{"formula": "Cs2MgSnP2", "sg": "P-4m2", "xc": "PET-OMat-S (machine-learned potential)", "volume per atom [Å3/atom]": 45.6}
{"formula": "VAu3", "sg": "Pm-3m, No. 221", "case": "cell parameters taken from VRh3", "xc": "DFT (PBEsol)", "average DOS within approximately ±0.2 eV of the Fermi level [states/eV per atom]": 0.845, "Fermi velocity averaged over the Fermi surface [10⁵ m/s]": 2.515, "spin polarization near the Fermi level [%]": 20.74, "maximum spin magnetic moment on a single atom [Bohr magnetons]": 2.416}